DFT results

Task: estimate the HSE06 result for interstitial O near the interface of orthorhombic Hf0.5Zr0.5O2(100) on amorphous SiO2 (1.3 Å into the amorphous SiO2 from interface 1, bonded to 1 O + 1 Si at charge 0, bonded to 1 Hf + 1 Si at charge -2) (remark: one site in one model; this method missed its lab check).
Answer: Fermi energy, from the orthorhombic Hf0.5Zr0.5O2 VBM, at which charge states 0 and -2 are equally stable 2.19 eV, ε(0/-2) below the CBM of orthorhombic Hf0.5Zr0.5O2 3.38 eV, (0/-2) charge transition level above the a-SiO2 VBM 2.72 eV and EC − Et (0/-2, a-SiO2) 4.75 eV